At the HISS level, tetragonal Mn4BC (I422) shows a volume per atom of 8.1 Å^3/atom.

At the DFT (r2SCAN) level, orthorhombic B2NP (Pmc21) (under biaxial strain of +2.4% in the (001) plane) shows a lowest optical-branch frequency at the BZ center (negative for an imaginary mode) of 258.4 cm-1, a direction-averaged lattice contribution to the thermal conductivity at 300 K of 52.86 W/m-K and an isotropic average of the lattice thermal conductivity tensor at 300 K in the absence of isotopic disorder of 55.46 W/m-K.

At the HSE03+SOC level, trigonal Y3SbBi2 (P-3m1) shows a calculated bandgap energy of 0.00 eV.

At the BEEF-vdW level, Hf4InB2P (P-6m2) (on the lattice of Nb4InB2P) shows an average DOS within approximately ±0.2 eV of the Fermi level of 0.465 states/eV per atom.

At the hybrid DFT (HSE06) level, cubic Ni2GeO4 (Fd-3m) (at 16 GPa) shows a maximum site-projected spin moment of 1.723 Bohr magnetons. As measured, Ni2GeO4 (spinel, Fd-3m) at ambient pressure has an ordered moment of 2.2 μB (for Ni, neutron diffraction).

At the DFT (r2SCAN) level, monoclinic In4Sn (C2/m) shows an average DOS within approximately ±0.2 eV of the Fermi level of 0.421 states/eV per atom.

At the PBEsol+SOC level, orthorhombic Mn2IrB2 (Cmmm) shows a magnetization M of 1.03 μB per atom.

According to hybrid DFT (HSE06), monoclinic Cu2Ag5 (C2/m) has an average DOS within approximately ±0.2 eV of the Fermi level of 0.223 states/eV per atom.

At the DFT (PBEsol) level, orthorhombic TiNb2TaC4 (Pmmm) shows a lowest optical-branch frequency at the BZ center (negative for an imaginary mode) of 143.2 cm-1, an EPC constant λ of 0.612 and an electronic mean free path ℓ at 300 K of 5.361 nm.

According to DFT (PBEsol), hexagonal ordered Sn0.5Ge0.5 (P63mc) has a volume per atom of 28.6 Å^3/atom.

At the DFT (PBEsol) level, rhombohedral Sr2AuAs (R3m) (remark: doubtful: the gap is so narrow that the bands may be inverted) shows a directional harmonic mean hole mass ⟨1/m_h*⟩⁻¹ of 1.278 m_e.

At the DFT (r2SCAN) level, V2Pd5Pt (I4/mmm) (remark: not the ground state; without LO-TO splitting) shows a highest optical phonon frequency at Γ of 246 cm-1.

According to DFT (PBEsol), tetragonal Pd2AgZn (P4/mmm) has a volume per atom of 14.6 Å^3/atom.

At the DFT (LDA) level, rhombohedral GaAl4N2As3 (R3m) shows a volume per atom of 17.1 Å^3/atom.

According to PBEsol+D3(BJ), Ba2MgB2O6 (C2/m) (on the lattice of Sr2MgB2O6) has a calculated bandgap energy of 5.13 eV.

At the hybrid DFT (HSE06) level, Ge2SnTe4 (C2/m) shows an E_form of -0.06 eV atom⁻¹.

According to HISS, orthorhombic Si2CN4 (Aea2) has a lowest optical-branch frequency at the BZ center (negative for an imaginary mode) of 108.6 cm-1.

According to DFT (r2SCAN), triclinic BaBTe3 (P1) has a shear sound speed (polycrystalline) of 1.240 km/s and a Θ_D (elastic) of 124.6 K.

According to DFT (r2SCAN), tetragonal CoPdNi2N (P4/mmm) (remark: not the ground state) has an average DOS within approximately ±0.4 eV of the Fermi level of 1.004 states/eV per atom, a spin polarization near the Fermi level of -22.73 % and a maximum site-projected spin moment of 1.913 Bohr magnetons.

At the DFT (r2SCAN) level, trigonal Zn2Ga (P-3m1) shows a volume per atom of 15.4 Å^3/atom.

At the DFT (r2SCAN) level, trigonal ZrNb3S8 (P-3m1) (remark: doubtful: it includes the strain energy of another functional's geometry) shows an E_form of -1.33 eV atom⁻¹.

At the PET-MAD-S 1.6 (machine-learned potential) level, trigonal Rb2LaScS4 (P-3m1) (remark: without LO-TO splitting) shows a highest optical phonon frequency at Γ of 325 cm-1.

At the DFT (PBEsol) level, monoclinic TaVW2 (P2/m) (using the TaNbW2 cell parameters) shows an EPC constant λ of 0.522 and an electronic mean free path ℓ at 300 K of 6.766 nm.

According to DFT (r2SCAN), rhombohedral CsLuSTe (R3m) has a ρ of 5.941 g/cc, a ⟨d_NN⟩ of 3.022 angstrom, a length of lattice vector a of 4.211 angstrom, a cell length c of 25.53 angstrom and a ⟨d⟩ from the Lu site to its 6 NNs of 2.892 angstrom.